crystal; space group; case; functional; remark; result
Mo–O bond cleavage in adsorbed MoO, leaving Mo* and O*, on Mo3Si(110) with Si termination; -; -; rev-vdW-DF2; this method puts whole depositions too far uphill; ΔEr (each adsorbed species calculated separately) 0.62 eV
H (interstitial) at the Al3Sc/TiN coincidence interface ((111)∥(111), N-terminated TiN); -; areal solute density 1/0.87 nm⁻², commensurate 1:4 surface cells, θ = 0°, ε(TiN) = -3.4%, -3.4%; PBEsol; "the same calculation in r2SCAN missed its lab check; an idealized interface, with no sites tried inside the TiN; the conductor would break within itself first"; solute-induced change in the work of separation per solute atom in the Rice-Wang model, solute on the TiN side after fracture (negative = embrittling) -1.51 eV
low-density a-InGaZnO4 (ρ = 5.24 g/cm³); -; "O atom (bonded to 2 In and 2 Zn; 2.76 Å from the defect) at an O vacancy holding two H (charge 0; as two H on metals; the missing O was bonded to 2 Ga and 1 Zn; nearest metals Ga at 1.9 Å, Zn at 2.1 Å, Ga at 2.2 Å, In at 3.4 Å and Ga at 3.7 Å)"; LAK on r2SCAN geometries; "such values missed their lab check; a learned potential made the glass"; C_Q(¹⁷O) -1.74 MHz
amorphous SiO2 with 4.1 OH per nm²; -; "reaction O-H* + MoCl5 → O-MoCl4* + HCl at a full inhibitor layer of (tert-butyl)(dimethylamino)dimethylsilane (bound by SiMe2(tBu)(NMe2) + H* → SiC6H15* + C2H7N; 2.1 per nm²), 1.45 nm² cell, gas at 10 Pa"; transition-state theory on r2SCAN+rVV10; "not checked against measurements; one patch of a glass that a learned potential made; the slab has a lower form; with estimated vibrations"; "Arrhenius activation energy of the reaction from the adsorbed state at 400 °C 1.23 eV; log10 of the frequency factor for reaction of the adsorbed molecule in s⁻¹ at 400 °C 11.4; log10 of the rate constant from the adsorbed state in s⁻¹ at 400 °C 2.2; log10 of the reverse rate constant in s⁻¹ at 400 °C 8.3; log10 γ (γ = reaction probability per collision) at 400 °C -10.2"
reaction Ru(Me-amd)2(CO)2* + O* → Ru(CH3NC(CH3)NCH2)(Me-amd)(CO)2* + OH* on Ru(10-15); -; Me-amd: N,N'-dimethylacetamidinate; rev-vdW-DF2; this method missed its lab check; activation barrier from reactants adsorbed at infinite separation 1.93 eV
hydrogenated amorphous silicon-carbon alloy (a-SiC:H) with 42 at.% H (model composition Si40C44H60); -; one H2O molecule; transition-state theory on r2SCAN+rVV10; "not checked against measurements; the glass is a bond-switching model; uncertain by an order of magnitude or more; a real film may be far more permeable; in some cells a lower path may be missing, or what the saddle joins is unconfirmed, or the barrier is only a lower bound for its path"; "log₁₀[P/(mol m⁻¹ s⁻¹ Pa⁻¹)] for the dilute gas at 200 °C, 5-cell median -26.7; log₁₀[P/(mol m⁻¹ s⁻¹ Pa⁻¹)] for the dilute gas at 400 °C, 5-cell median -23.4"
the gas-phase reaction P(NEt2)3 → P(NHEt)(NEt2)2 + C2H4; -; -; ωB97M-V//PBE0-D3(BJ); not checked against measurements; "heat of reaction at 298 K (ΔH, negative if exothermic) 75.8 kJ/mol; Gibbs free energy of reaction at 298 K and 1 bar 22 kJ/mol; Gibbs free energy of reaction at 500 K and 1 bar -15 kJ/mol; Gibbs free energy of reaction at 700 K and 1 bar -52 kJ/mol"
gas-phase ion-pair formation e⁻ + W(OMe)2 → W(OMe)⁺ + OCH3⁻ + e⁻; -; -; ωB97M-V//ωB97X-D3(BJ); "not checked against measurements; a ground state's spin is unsure"; thermodynamic threshold energy at 0 K 10.89 eV
CuAl intermetallic; #12; off-center Cl_Cu, the 4i Cu position whose shortest interatomic distance is 2.49 Å, to Al, lattice parameter β = 125°; r²SCAN; a host atom left its site as it relaxed; "relaxation volume V_rel calculated with a supercell of 240 lattice sites 15.4 Å³; separation between the defect atom and its nearest Al neighbour 2.24 Å; displacement of the Cl defect atom from its site center 1.14 Å; net atomic charge of the Cl defect atom from Bader analysis -1.03 e"
bare (10-10) surface of wurtzite ZnO; -; ligand transfer O* + COCl2 → O-COCl* + Cl*, which hands Cl to a top Zn atom (originally bonded to 3 O), 1.34 nm² supercell; RPBE//r2SCAN+rVV10; not checked against measurements; "intrinsic barrier from the adsorbed state 0.18 eV; transition-state energy vs. reactants at infinite separation 0.29 eV; reverse activation barrier, Ea,rev 2.26 eV; overall energy barrier (largest energy rise from any state to any later state) 0.29 eV"
amorphous InGaZnO_x (In/Ga/Zn molar ratio 2/1/1); -; In atom (bonded to 5 O at 2.05 to 2.40 Å), quenched sample no. 7, free of defects; r2SCAN with semicore states; "such values missed their lab check, which had only other elements; a learned potential made the glass"; ¹¹⁵In quadrupolar coupling constant C_Q -268 MHz
the gas-phase dissociation Ta(NtBu)Br3 → Ta(NtBu)Br2 + Br; -; -; r2SCAN-D4//ωB97X-D3(BJ); not checked against measurements; 0 K bond dissociation energy 4.32 eV
the reaction Al(CH3)BrCl* → Al(CH3)Cl* + Br* on Al-terminated γ-TiAl(110); -; -; r2SCAN+rVV10//rev-vdW-DF2; "this method puts whole depositions too far uphill; the slab's lower magnetic state isn't used"; ΔEr (each adsorbed species calculated separately) 0.14 eV
bare TiN(100); -; "reaction MoO2Cl2 → MoO2Cl* + Cl* at a full inhibitor layer of bis(dimethylamino)dimethylsilane (bound by SiMe2(NMe2)2 → SiC4H12N* + C2H6N*; 1.1 per nm²), 1.78 nm² cell"; optB88-vdW//r2SCAN+rVV10; not checked against measurements; E(adsorbed products) − E(separated reactants) -3.66 eV
Na-Sc co-doped wurtzite ZnO with 4.17% Na and 4.17% Sc on the cation sites; -; stress-free, Zn44Na2Sc2O48 SQS supercell, one configuration, monodomain; PBEsol; not checked against measurements; "piezoelectric tensor component e33 1.32 C/m²; piezoelectric tensor component e31 -0.61 C/m²; piezoelectric tensor component e15 -0.46 C/m²; effective thin-film piezoelectric coefficient e31,f -1.34 C/m²"
Mo((CH3)3CN) adsorbed on Mo/Si-terminated tetragonal MoSi2(110); -; -; rev-vdW-DF2; -; "shortest Mo–Si bond length between adsorbate and surface 2.35 Å; nearest-neighbor distance from adsorbate Mo to surface Mo 2.85 Å; shortest N–Mo bond length between adsorbate and surface 2.02 Å; d(Mo–C) in the adsorbate 2.69 Å; max. C-C bond length (adsorbate) 1.54 Å; d(Mo–N) in the adsorbate 1.91 Å"